According to DFT-HSE06, monoclinic SnF$_2$ has a calculated energy band gap of 3.80 eV.

According to r²SCAN+rVV10, a neutral S vacancy in cubic MgHg$_3$S$_4$ in #215 (in the sulfur-rich limit) has a formation energy E$_f$ of 1.83 eV.

According to r²SCAN+rVV10, orthorhombic BaZn$_2$P$_2$ in #62 has a crystal density of 5.25 g/cm³, a signed distance to the hull of all other phases (positive above) of -127 meV/atom and a cohesive energy of the solid of 3.39 eV atom⁻¹.

At the DFT-PBEsol level, tetragonal Zr$_3$Si$_2$ in #127 shows a weighted surface energy of the Wulff shape of 2.165 J/m², a Wulff area fraction of the main facet family of 37 %, a flatness of the crystal's equilibrium form of 1.04, a Wulff shape elongation of 1, a degree of sphericity of the equilibrium crystal habit of 0.96 and a formation energy of a 5 nm nanoparticle of -0.655 eV atom⁻¹.

According to DFT-r2SCAN, mullite-type Bi$_2$Fe$_4$O$_9$ has an E$_f$ of -1.55 eV atom⁻¹.

According to DFT-r2SCAN, half-Heusler NbCoSb in F-43m has a largest atom-resolved magnetic moment of 0.62 Bohr magnetons, a net magnetization of 0.22 T, an unsigned degree of spin polarisation at E$_F$ of 92 % and an energy of the lowest non-ferromagnetic order relative to the ferromagnetic state of 21 meV per magnetic atom.

At the DFT-r2SCAN level, tetragonal CeNi$_2$Si$_2$ in #139 shows a largest atom-resolved magnetic moment of 0.51 Bohr magnetons, a net magnetization of 0.08 T, an unsigned degree of spin polarisation at E$_F$ of 6 % and an energy of the lowest non-ferromagnetic order relative to the ferromagnetic state of 4 meV per magnetic atom.

According to r²SCAN+U, monoclinic Li$_2$Mn$_3$Si$_3$O$_{10}$ in #15 has a mean atomic volume of 11.2 Å3/atom.

According to r²SCAN+rVV10, La2Al2Ge3 in C2/m has a G of 40 GPa and an E of 101 GPa.

At the r²SCAN+rVV10 level, rhombohedral La$_3$YO$_6$ in #148 shows a net magnetic moment μ of 0.00 Bohr magnetons per atom.

At the r²SCAN+rVV10 level, Cu2SnTe3 in Cc shows an E$_f$ of -0.15 eV atom⁻¹. When Cu2SnTe3 (phase not stated) is measured, the formation enthalpy is -118.7 kJ/mol (298 K, EMF).

According to r²SCAN+rVV10, a neutral S vacancy in α-AgSbS$_2$ in #15 (in the sulfur-rich limit) has a formation energy E$_f$ of 1.53 eV.